orthorhombic (Pca2_1) Hf₀.₅Zr₀.₅O₂(001) ferroelectric capacitor with Ta-terminated TaN(111) electrodes at zero bias, 8 cation planes thick, ordered alloy, rock-salt TaN strained to fit the film, abrupt single-domain model, polarization counted from cubic fluorite, with 1/2 N added for each outermost cation at its top interface, polarized toward the top interface
functional: RPBE on r2SCAN+rVV10 geometries
remark: not checked against measurements; an electrode reconstructed; the film became distorted at an interface; an electrode reconstructed in the reference capacitor; includes any change in the interface's reconstruction
uncorrected N incorporation energy at the stoichiometric interface, referenced to N₂ at 0 K: -2.41 eV per N added

wurtzite-phase AlN (0001) layer between two grounded Ti-terminated TiN (111) contacts, 8 cation planes thick, rock-salt TiN strained to fit the film, abrupt single-domain model, with 1/3 N added for each outermost cation at its top interface, polarized toward the top interface
functional: spin-polarized r2SCAN+rVV10 on geometries relaxed without spin
remark: not checked against measurements; includes any change in the interface's reconstruction
uncorrected N incorporation energy at the stoichiometric interface, referenced to N₂ at 0 K: -2.18 eV per N added